[LDA on r2SCAN geometries] cubic boron arsenide (#216), glide on (111) with slip vector 1/6[11-2], glide set, n = 2×10²⁰ cm⁻³ (remark: not checked against measurements): unstable SFE with out-of-plane relaxation only = 2440 mJ/m², γ-surface energy at the full slip vector, atoms relaxed only perpendicular to the slip plane = 34.9 mJ/m²
[r²SCAN] hexagonal gallium nitride (#186), substitutional P on the N site at a pure-screw threading dislocation (b = c), b = [0001], u = [0001], lowest-energy core of those found, linear defect density 1/(10.4 Å) (remark: this method missed its lab check in Si; the core shifts or is rebuilt, so it depends on the defects' spacing): dislocation binding energy for a Fermi level 1.02 eV above the valence band maximum, positive if attractive = 3.53 eV, dislocation binding energy for a Fermi level 2.25 eV above the valence band maximum, positive if attractive = 3.11 eV
[r2SCAN+SOC + Boltzmann transport with a constant relaxation time] B20 rhodium germanide, crystal structure from r2SCAN (remark: the same calculation in r2SCAN missed its lab check on Hall coefficients for a constant mean free path; the mean Hall coefficient's sign depends on the scattering that is assumed): low-field ordinary Hall constant at 295 K (positive if hole-like) = 14.0 ×10⁻¹⁰ m³/C
[DD-r2SCAN] zincblende gallium phosphide, Ru_Ga defect, total magnetic moment 0 μB for q = +1 and 1 μB for q = 0 (remark: such values missed their lab check): classical (Franck-Condon) emission energy for radiative electron capture at charge +1 = 1.29 eV, vertical photoionization energy for electron emission from charge state 0 = 1.68 eV, Eem^vert (h⁺ capture, initial q = 0) = 0.67 eV, vertical photoionization energy for hole emission from charge state +1 = 1.07 eV
[r2SCAN-D4//ωB97X-D3(BJ)] electron-impact dissociative attachment of RuF(NH2) gas forming Ru(NH2) and F⁻ (remark: not checked against measurements): thermochemical threshold at 0 K = 1.88 eV
[r2SCAN + transition-state theory with r2SCAN vibrations] TiSi (Pnma), stoichiometric crystal (remark: this method missed its lab check on diffusion in compounds; leaves out a mechanism that could be faster; a lower path may exist): activation energy for net-transport (non-tracer) diffusion of Ti along the c axis at 300 °C = 5.85 eV, base-10 logarithm of the net-transport diffusion coefficient of titanium along [001], as distinct from its tracer value, in cm²/s at 100 °C = -77.8, base-10 logarithm of the net-transport diffusion coefficient of titanium along [001], as distinct from its tracer value, in cm²/s at 300 °C = -50.3, base-10 logarithm of the net-transport diffusion coefficient of titanium along [001], as distinct from its tracer value, in cm²/s at 400 °C = -42.7, pre-exponential factor of the net-transport (non-tracer) diffusion coefficient of Ti along the c axis = 10 cm²/s, c-axis diffusion activation volume of Ti for net transport, not tracer diffusion = 1.56 atomic volumes
[LAK on r2SCAN geometries] amorphous In-Zn oxide (In:Zn = 2:1), In atom (bonded to 5 O; 2.84 Å from the defect) at an O vacancy holding one H (charge +1; as H on metal; the missing O was bonded to 3 In; nearest metals In at 2.0 Å, In at 2.1 Å, In at 2.8 Å, In at 3.3 Å and In at 3.7 Å) (remark: such values missed their lab check, which had only other elements; a learned potential made the glass): ¹¹⁵In C_Q = 303 MHz
[optB88-vdW//r2SCAN+rVV10] a-Si3N4 with 4.3 NH2/nm² and 4.3 NH/nm², Mo(CO)6 adsorbed on a full inhibitor layer of butanal (bound by butanal → C4H8O*; 0.9 per nm²), 1.16 nm² surface unit cell (remark: not checked against measurements; one patch of a glass that a learned potential made; the slab has a lower form): non-dissociative adsorption energy (negative if bound) = -0.75 eV
[transition-state theory on r2SCAN+rVV10] AlN (amorphous), reaction Al-N + H2 → Al-H + H-N of one molecule with one Al-N bond, site: one bond selected for low TS energy, length: 2.04 Å, attacked Al neighbours: 4 N, leaving N neighbours: 4 Al, angles to the bond at N: 87°, 114°, 116° (remark: not checked against measurements; a learned potential made the glass; may be several orders of magnitude too high; the search is unsure in glasses with a metal; no tunnelling or back reaction): base-10 logarithm of the unimolecular rate constant in s⁻¹ for reaction of the pre-reactive complex at 25 °C = 6.7, log10(r/s⁻¹) for the per-bond rate r at 25 °C and an equilibrium gas pressure of 1 bar = -7.5
[r²SCAN] a-InGaZnO4 model prepared by cooling at 270 K/ps, Zn atom (bonded to 3 O; to 4 O without the defect; 2.34 Å from the defect) at an O vacancy holding two H (charge 0; as two H on metals; the missing O was bonded to 2 In, 1 Ga and 1 Zn; nearest metals Ga at 1.8 Å, In at 2.2 Å, In at 2.3 Å, Zn at 2.3 Å and In at 3.6 Å) (remark: such values missed their lab check; a learned potential made the glass): C_Q(⁶⁷Zn) = 47.1 MHz, η (EFG) = 0.14
[ωB97X-D3(BJ)] gaseous Mo(O)HCl, name: chlorohydridooxomolybdenum: Hirshfeld ρs(H) = 0.02, Hirshfeld ρs(Cl) = 0.07
[HSE06 + Boltzmann transport with a constant mean free path] Chevrel-phase Mo6TlSe8, crystal structure from r2SCAN (remark: the same calculation in r2SCAN missed its lab check; a component's sign depends on the scattering that is assumed): 295 K ordinary Hall coeff. (low field, B along a, − for electrons, + for holes) = 8.28 ×10⁻¹⁰ m³/C, ordinary part of the weak-field Hall coefficient at 295 K for H//c (RH < 0 if electron-like) = 2.13 ×10⁻¹⁰ m³/C, directional mean of the ordinary Hall coefficient for ωcτ ≪ 1 at 295 K (RH < 0 for electrons) = 6.23 ×10⁻¹⁰ m³/C
[r²SCAN] cubic yttrium oxide (#206), Si_Y defect, charge-state-specific ground-state geometry (remark: not checked against measurements): defect relaxation volume in charge state +1 at EF = E_VBM = -12.4 Å3, V_rel (q = +1, EF = CBM) = -8.0 Å3, (dE_f/dε_∥)_min over orientations, (001) biaxial strain, tension positive, q = +1, EF = E_VBM = 75 meV/%, max. slope of formation energy vs. (001) biaxial tensile strain across orientational variants of the defect, q = +1, EF = VBM = 134 meV/%, dE_f/dε for uniaxial stress ∥ [110] (ε > 0 in tension, q = +1, EF = E_VBM, min. over orientations) = 3 meV/%, strain coefficient of the formation energy (tension positive) for uniaxial loading along [110] with free lateral relaxation, most positive over orientations, charge +1, Fermi level at EV = 55 meV/%
[RPBE ΔSCF on r2SCAN+rVV10 geometries] pristine molybdenum (110) substrate, Cl atom (in ClSi; bonded to Si) of reacted SiCl4 (split into ClSi (on Mo) and 3 × Cl (on Mo)), surface coverage 0.89 nm⁻² (remark: not checked against measurements; other products may be lower): Cl 2p3/2 BE shift (after adding the work function of the surface without adsorbates, reference: Cl attached to Si in SiCl4 vapor) = -3.27 eV
[LDA] orthorhombic (oIII, Pca2_1) HfO2 with 1.56% of its oxygen sites left vacant without charge compensation, cell and ions relaxed to zero stress, Hf32O63 cell, single-domain state, 1 along the long axis, 3 along P measured from the fluorite phase (remark: not checked against measurements): piezoelectric modulus e33 = -1.60 C/m², piezoelectric modulus e31 = -1.20 C/m², piezoelectric modulus e32 = -1.35 C/m², piezoelectric modulus e15 = -0.15 C/m², piezoelectric modulus e24 = 0.71 C/m²
[RPBE] θ-CuAl2 (I4/mcm), P on Al's site (remark: not checked against measurements): minimum principal component of the elastic dipole tensor (positive = expansive) = -3.2 eV, median of the three elastic dipole tensor eigenvalues (positive when the crystal tends to expand) = -2.0 eV, largest principal value of the elastic dipole tensor (positive for lattice expansion) = 1.0 eV